Simulation summary

Within r²SCAN, monoclinic Ca2P2S6 (C2/m, monoclinic) is found to have a density of 2.19 g/cm^3, an energy above the convex hull of competing phases of 61 meV per atom and a crystal binding energy relative to isolated atoms of 4.04 eV atom⁻¹.